Computed values

Pb7STe6 (#166) (under 8 GPa pressure) was studied in PBEsol, where its volume equals 28.3 Å³ per atom. Within r²SCAN, Li3POSe3 (#8) is found to have a volume of 19.4 Å³ per atom. titanium aluminum boride (TiAlB4) (#191) ((11-20) in-plane biaxial strain of +3%) was studied in r²SCAN, where its volume equals 9.0 Å³ per atom. InAl5P2As4 (#156) ((0001) in-plane biaxial strain of -0.5%) was studied in PBEsol, where its volume equals 22.7 Å³ per atom.